{"formula": "monoclinic NaP₃O₈", "sg": "C2/m", "xc": "HSE06", "volume [Å³/atom]": 11.5}
{"formula": "tetragonal ZrNbSi₂Bi₂", "sg": "P4mm", "xc": "PBEsol", "density [g/cm³]": 9.100, "mean distance to the nearest neighbour [Å]": 2.771, "lattice constant a [Å]": 3.736, "lattice constant c [Å]": 8.604, "mean distance from the Bi site to its 9 nearest neighbours [Å]": 3.162}